First-principles data

We ran r2SCAN molecular dynamics on the recoil ejection of W from the surface of tungsten (110) with 0.5 monolayer of adsorbed oxygen in threefold hollow sites, forming a (2×1) superstructure (W given 11.22 eV along the outward surface normal, 10 W-W and 1 W-O bonds to the rest of the surface, Δz = 1.20 Å below the highest atom, 1.13 nm² cell, 0 K, single run) and found that its rise of the W (at 162.68 fs) is 3.53 Å, its rise of the W (at 210.68 fs) is 4.01 Å and its rise of the W (at 270.68 fs) is 4.51 Å.